First-principles data

formula & symmetry & case & functional & percentage ratio of third-order to harmonic forces under classical thermal sampling & percentage contribution of four-phonon processes to the scattering of heat-carrying phonons & tunnelling contribution as a percentage of thermal conductivity \\
\hline
strontium ruthenium niobium oxide (Sr₂RuNbO₆) & I4/m, tetragonal & 600 K & r²SCAN & 20 & 23 & 26 \\
LaNiO₂(O₂) & P-1, triclinic & 600 K & r²SCAN+U & 24 & 13 & 9 \\